First-principles data

Calculations on a free-standing (100) slab, 1.84 nm thick, of niobium phosphide (I4_1md, tetragonal) (11 atomic layers, 300 K, current along [001]) with PBEsol + non-self-consistent spin-orbit coupling on rescaled r2SCAN geometries (remark: not checked against measurements; functionals differ widely on its moments; very sensitive to the Fermi level) yield a ballistic conductance per unit width of 1.44 G₀/nm, an area-specific ballistic conductance G_bal/A of 0.0612 ×10¹⁵ S/m², a ballistic conductance per unit area relative to bulk of 2.45 and an electrical conductivity normalized to the bulk value for the same constant relaxation time of 1.19. Calculations on a free-standing 1.06 nm thick (100) film of TiN (Fm-3m) (5 atomic layers, with 5.6 H atoms/nm² adsorbed in an ordered layer on the top face, 300 K, current along [001]) with PBEsol on rescaled r2SCAN geometries (remark: not checked against measurements) yield a Sharvin conductance per width G_Sh/W at a Fermi-level offset of -0.2 eV of 12.4 G₀/nm, a Sharvin conductance per width G_Sh/W at a Fermi-level offset of -0.1 eV of 13.0 G₀/nm, a Sharvin conductance per width G_Sh/W at a Fermi-level offset of +0.1 eV of 14.9 G₀/nm and a Sharvin conductance per width G_Sh/W at a Fermi-level offset of +0.2 eV of 15.4 G₀/nm. Calculations on a free-standing (110) slab, 0.73 nm thick, of ditantalum silicide (I4/mcm, tetragonal) (7 atomic layers, both faces Ta-terminated and cut 0.75 Å above the next Si layer, 300 K, current along [1-1-1]) with PBEsol on rescaled r2SCAN geometries (remark: not checked against measurements) yield a ballistic conductance per unit width of 5.29 G₀/nm, an area-specific ballistic conductance G_bal/A of 0.566 ×10¹⁵ S/m², a ballistic conductance per unit area relative to bulk of 1.28 and an electrical conductivity normalized to the bulk value for the same constant relaxation time of 1.36. With PBEsol + non-self-consistent spin-orbit coupling on rescaled r2SCAN geometries, we obtain for a free-standing 1.76 nm thick (100) film of TaN (Fm-3m) (8 atomic layers, 300 K, current along [011]) (remark: not checked against measurements) a ballistic conductance per unit width of 26.5 G₀/nm, an area-specific ballistic conductance G_bal/A of 1.17 ×10¹⁵ S/m², a ballistic conductance per unit area relative to bulk of 0.745 and an electrical conductivity normalized to the bulk value for the same constant relaxation time of 0.609. With RPBE on rescaled r2SCAN geometries, we obtain for a free-standing (0001) slab, 1.47 nm thick, of ditantalum nitride (P-3m1, trigonal) (9 atomic layers, both faces Ta-terminated and cut 1.26 Å above the next N layer, 300 K, current along [1-100]) (remark: not checked against measurements) a ballistic conductance per unit width of 9.14 G₀/nm, an area-specific ballistic conductance G_bal/A of 0.478 ×10¹⁵ S/m², a ballistic conductance per unit area relative to bulk of 0.701 and an electrical conductivity normalized to the bulk value for the same constant relaxation time of 0.522. With DFT (r2SCAN), we obtain for a free-standing (110) slab, 1.14 nm thick, of copper (Fm-3m, cubic) (9 atomic layers, with 5.5 Cl atoms/nm² adsorbed in an ordered layer on the top face, 300 K, current along [001]) (remark: not checked against measurements) a ballistic conductance per unit width of 11.8 G₀/nm, an area-specific ballistic conductance G_bal/A of 0.806 ×10¹⁵ S/m², a ballistic conductance per unit area relative to bulk of 0.728, an electrical conductivity normalized to the bulk value for the same constant relaxation time of 0.555 and a ballistic conductance relative to the clean film along the same crystal direction of 0.837. Calculations on a free-standing (001) slab, 1.08 nm thick, of zirconium trialuminide (I4/mmm, tetragonal) (D023 structure, 7 atomic layers, both faces Al-terminated and cut 2.14 Å above the next Al/Zr layer, 300 K, current along [110]) with PBEsol + non-self-consistent spin-orbit coupling on rescaled r2SCAN geometries (remark: not checked against measurements) yield a Sharvin conductance per width G_Sh/W at a Fermi-level offset of -0.2 eV of 7.80 G₀/nm, a Sharvin conductance per width G_Sh/W at a Fermi-level offset of -0.1 eV of 8.32 G₀/nm, a Sharvin conductance per width G_Sh/W at a Fermi-level offset of +0.1 eV of 7.26 G₀/nm and a Sharvin conductance per width G_Sh/W at a Fermi-level offset of +0.2 eV of 7.58 G₀/nm. With DFT (r2SCAN), we obtain for a free-standing (001) slab, 2.14 nm thick, of Ru2Al3 (I4/mmm, tetragonal) (15 atomic layers, both faces Al-terminated and cut 1.26 Å above the next Ru layer, 300 K, current along [010]) (remark: not checked against measurements) a ballistic conductance per unit width of 13.4 G₀/nm, an area-specific ballistic conductance G_bal/A of 0.486 ×10¹⁵ S/m², a ballistic conductance per unit area relative to bulk of 0.995 and an electrical conductivity normalized to the bulk value for the same constant relaxation time of 1.05.